DFT results

Q: What does HSE06 give for NiAu2CuSn2 [Immm]?
A: The computed bandgap is 0.00 eV.

Task: estimate the r2SCAN result for MgGeP2 [P-4m2] (-1% uniaxial strain along [100]).
Answer: computed bandgap 0.48 eV
Experiment gives unstrained MgGeP2 (sphalerite, F-43m) a band gap of 2.0 eV.

Q: What does r2SCAN give for ordered W1.5Mo0.5Rh [Fmm2]?
A: The ΔE_f is 0.18 eV atom⁻¹.

Task: estimate the vdW-DF2 result for W3TiN4 [P3m1].
Answer: computed bandgap 0.00 eV

Q: What does PET-OMat-S (machine-learned potential) give for cubic VFeSb?
A: The polycrystalline P-wave velocity is 5.437 km s⁻¹, the speed of sound (shear waves, polycrystal) is 2.791 km s⁻¹ and the Debye temperature Θ_D from the average sound velocity is 368.2 K.

Task: estimate the HSE06 result for ZnInGaGeN4 [Pm] (on the lattice of ZnInGaSnN4).
Answer: computed lowest direct bandgap 0.953 eV

Task: estimate the PBEsol result for Bi2InTeSe3Cl [Cm].
Answer: bulk modulus K 26 GPa

Q: What does SCAN0 give for AuLiCuPSe4 [I-4] (+1.5% uniaxial strain along [001])?
A: The computed lowest direct bandgap is 2.427 eV, the elastic strain energy is 0.383 meV atom⁻¹ and the longitudinal stress in uniaxial tension (+) or compression (−) is 0.468 GPa.

Task: estimate the vdW-DF3-opt2 result for La2InGa3Al4 [Amm2] (+0.8% uniaxial strain along [001]).
Answer: density of states within about 0.2 eV of the Fermi energy 0.503 states/eV per atom

Task: estimate the r²SCAN+SOC result for AuPAs [P3m1] (remark: doubtful: it includes the strain energy of another functional's geometry).
Answer: ΔE_f 0.14 eV atom⁻¹

Task: estimate the rVV10 result for YInBr6 [C2].
Answer: volume 32.9 Å^3/atom

Task: estimate the SG4 result for aluminum phosphide (AlP) [P4_2/mnm] (-1.5% biaxial strain in the (100) plane).
Answer: volume 21.0 Å^3/atom

Task: estimate the r2SCAN result for Be5Cu [F-43m].
Answer: EPC constant λ 0.322 and conduction-electron mean free path at 300 K 18.52 nm

Task: estimate the PET-OMat-S (machine-learned potential) result for Pb2SnSTe2 [P3m1].
Answer: elastic modulus C11 38.85 GPa, elastic modulus C12 41.49 GPa, elastic modulus C13 22.06 GPa, elastic modulus C33 36.65 GPa and elastic modulus C44 -32.13 GPa

Task: estimate the PBEsol on HSE06 bands with spin–orbit coupling result for 4H-tin disulfide (+1.12% shear strain between [1-100] and [0001]).
Answer: direction-averaged μ_e at 300 K 90.19 cm² V⁻¹ s⁻¹
When unstrained SnS2 (P-3m1) is measured, the electron mobility is 50 cm²/(V s) (single crystal).

Task: estimate the HSE03 result for B2 rhodium aluminide [Pm-3m] (-1% biaxial strain in the (110) plane) (remark: without LO-TO splitting).
Answer: maximum zone-center phonon frequency (no LO-TO splitting) 304 cm^-1